| formula | system | theory | remark | result |
|---|---|---|---|---|
| unsupported (011) nanosheet comprising 8 cationic layers of m-Hf0.5Zr0.5O2 (P21/c) | Hf and Zr planes interleaved one by one, top and bottom faces each gaining 1 O as peroxide per 38 Å² cell | r²SCAN+rVV10 | not checked against measurements | effective coordination number in cation layer 1 (counted from the face with the higher vacuum level) 5.6; effective coordination number in cation layer 2 (counted from the face with the higher vacuum level) 6.4; effective coordination number in cation layer 3 (counted from the face with the higher vacuum level) 6.8; effective coordination number in cation layer 4 (counted from the face with the higher vacuum level) 6.7; effective coordination number in cation layer 5 (counted from the face with the higher vacuum level) 6.8; effective coordination number in cation layer 6 (counted from the face with the higher vacuum level) 6.8 |
| freestanding Ga2O3 membrane with (010) faces and 7 cation layers, taken from the β polymorph (C2/m) | indexed with a = 12.2 Å, b = 3.0 Å, c = 5.8 Å, no adsorbates | r²SCAN+rVV10 | not checked against measurements | effective coordination number in cation layer 1 (counted from the surface, mean of both faces) 4.3; effective coordination number in cation layer 2 (counted from the surface, mean of both faces) 4.5; effective coordination number in cation layer 3 (counted from the surface, mean of both faces) 4.8; effective coordination number in cation layer 4 (counted from the surface, mean of both faces) 4.9 |
| unsupported (100) thin film of fluorite-structured CeO2 (Fm-3m) with 6 cation layers | surface excess of 1 O per 29 Å² on each side, as peroxo species | r²SCAN+rVV10 | not checked against measurements | effective coordination number in cation layer 1 (counted from the surface, mean of both faces) 6.4; effective coordination number in cation layer 2 (counted from the surface, mean of both faces) 7.7; effective coordination number in cation layer 3 (counted from the surface, mean of both faces) 7.9 |
| a free-standing (110) film of 4 cation layers cut from rutile (P42/mnm) SnO2 | 2×1 cell, with 1 × (O replaced by 2 Cl) on each face per 43 Å² cell | r²SCAN+rVV10 | not checked against measurements | effective coordination number in cation layer 1 (counted from the surface, mean of both faces) 5.6; effective coordination number in cation layer 2 (counted from the surface, mean of both faces) 6.0 |
| rhombohedral HfO2 (111) slab model (space group R3, No. 146, 5 cation layers, no substrate) | indexed on a 5.1 × 5.1 × 5.1 Å cell, with 2 × (O replaced by NH) on each face per 44 Å² cell, faces named by its polarization as cut | r²SCAN+rVV10 | not checked against measurements; the film left that phase as it relaxed, and what it became depends on the search | effective coordination number in cation layer 1 (counted from the polarization's positive face) 6.4; effective coordination number in cation layer 2 (counted from the polarization's positive face) 7.2; effective coordination number in cation layer 3 (counted from the polarization's positive face) 7.0; effective coordination number in cation layer 4 (counted from the polarization's positive face) 7.2; effective coordination number in cation layer 5 (counted from the polarization's positive face) 6.4 |